hydrolysis of the Ga–As bond in the GaAs cluster model Ga(OH)2(H2O)-AsH2 by H2O in aqueous solution, microsolvated by 6 additional waters, hydrolysis in pure water
functional: LC-ωPBE-D3(BJ)/SMD//B3LYP-D4
remark: this method missed its lab check; in ωB97M-V/SMD it lies below a neighboring minimum, so is no barrier from that side; includes the metal's uptake of water; the metal may hold too few waters
G(TS2) − G(separated reactants) for the Ga–As bond-breaking step at 25 °C: -0.9 kJ/mol

the reaction IrI2* → IrI* + I* on Al/Ir-terminated IrAl(110)
functional: harmonic transition-state theory on RPBE//rev-vdW-DF2
log10 of the forward rate constant in s⁻¹ at 200 °C: 5.6
log10 of the forward rate constant in s⁻¹ at 300 °C: 6.9
log10 of the forward rate constant in s⁻¹ at 400 °C: 7.7
log10 of the backward rate constant in site⁻¹ s⁻¹ at 300 °C and unit coverages: 8.6